{"compound": "HgAgSbTe₃", "space_group": "Cc, No. 9", "method": "r2SCAN+rVV10", "bulk modulus B0 [GPa]": 26}
{"compound": "BaNH₂I", "space_group": "Pnma, No. 62", "method": "r2SCAN+rVV10", "volumetric mass density [g/cm^3]": 4.17, "energy relative to competing phases [meV/atom]": -4, "crystal binding energy relative to isolated atoms [eV per atom]": 3.70}